Computed values

| Formula | Case | Theory | Remark | log10 of the stability constant at 25 °C |
|---|---|---|---|---|
| ligand substitution reaction [Fe(H$_2$O)$_6$]³⁺ + C$_2$H$_4$N$_4$ → [Fe(C$_2$H$_5$N$_4$)(OH)(H$_2$O)$_4$]³⁺ + H$_2$O in water | ligand, in any protonation state: 3-amino-1,2,4-triazole | ωB97M-V/C-PCM//B3LYP-D4 with no outer waters | the same calculation in ωB97M-V/SMD missed its lab check | 12.3 |
| the aqueous equilibrium [Co(H2O)6]²⁺ + I⁻ ⇌ [CoI(H2O)5]⁺ + H2O | - | r2SCAN-D4/SMD//B3LYP-D4 with 12 explicit outer waters | the same calculation in ωB97M-V/SMD missed its lab check; the method's mean absolute error on like measurements is 1.9 log units | -0.9 |